{"compound": "amorphous SiO2 with 4.1 OH per nm²", "system": "reaction O-H* + MoO2Cl2 → O-MoO2Cl* + HCl at a full inhibitor layer of 1,2,4-triazole (bound by triazole + OH* → C2H2N3* + H2O; 3.4 per nm²), less one molecule per cell,, 1.45 nm² cell, gas at 10 Pa", "method": "transition-state theory on r2SCAN+rVV10", "remark": "not checked against measurements; one patch of a glass that a learned potential made; the slab has a lower form; with estimated vibrations", "Ea(from adsorbed state, 400 °C) in the Arrhenius rate law [eV]": 0.92, "log10 of the pre-exponential factor for the reaction from the adsorbed state in s⁻¹ at 400 °C": 13.2, "decadic logarithm of the rate coefficient in s⁻¹ for reaction out of the adsorbed state at 400 °C": 6.4, "log10 γ (γ = reaction probability per collision) at 400 °C": -3.2}
{"compound": "amorphous HfO2 film surface with an areal OH density of 6.7/nm²", "system": "reaction O-H* + Hf(NMe2)4 → O-Hf(NMe2)3* + HNMe2 (Hf(NMe2)4 = tetrakis(dimethylamido)hafnium) at a full inhibitor layer of CF3COOH (bound by CF3COOH + OH* → C2O2F3* + H2O; 4.2 per nm²), less one molecule per cell,, 1.19 nm² supercell, gas pressure 10 Pa", "method": "transition-state theory on r2SCAN+rVV10", "remark": "not checked against measurements; from a constrained structure, not a true saddle; one patch of a glass that a learned potential made; with estimated vibrations", "Ea(from adsorbed state, 250 °C) in the Arrhenius rate law [eV]": 0.43, "log10 of the pre-exponential factor for the reaction from the adsorbed state in s⁻¹ at 250 °C": 9.9, "decadic logarithm of the rate coefficient in s⁻¹ for reaction out of the adsorbed state at 250 °C": 5.8, "log10 of the back-reaction rate constant in s⁻¹ at 250 °C": 10.1, "log10 γ (γ = reaction probability per collision) at 250 °C": -5.2}